{"compound": "amorphous LaAlO3", "system": "reaction La-O + HF → La-F + H-O of one molecule with one La-O bond, at one 2.53 Å bond picked for a low transition state, with the attacked La bonded to 6 O, and the leaving O to 1 Al and 3 La at angles of 96°, 98° and 174° to the bond, in the product", "method": "r2SCAN+rVV10", "remark": "a learned potential made the glass; other bonds change too; the molecule falls apart with no barrier; the attacked bond doesn't fully break", "La–O distance (attacked atom to leaving atom) [angstrom]": 2.87, "distance between the attacked La and the F of the molecule [angstrom]": 2.62, "distance of the transferred hydrogen atom from the molecule's fluorine atom [angstrom]": 1.78, "distance of the transferred hydrogen atom from the leaving oxygen atom [angstrom]": 0.98}
{"compound": "amorphous La2Si2O7 network", "system": "reaction La-O + H2O → La-OH + H-O of one molecule with one La-O bond, at one 2.51 Å bond picked as typical, with the attacked La bonded to 7 O, and the leaving O to 1 Si and 2 La at angles of 97° and 136° to the bond, with the molecule beside it, before it reacts", "method": "r2SCAN+rVV10", "remark": "a learned potential made the glass; other bonds change too", "La–O distance (attacked atom to leaving atom) [angstrom]": 4.08, "distance between the attacked La and the O of the molecule [angstrom]": 2.40, "distance of the transferred hydrogen atom from the molecule's oxygen atom [angstrom]": 1.08, "distance of the transferred hydrogen atom from the leaving oxygen atom [angstrom]": 1.34}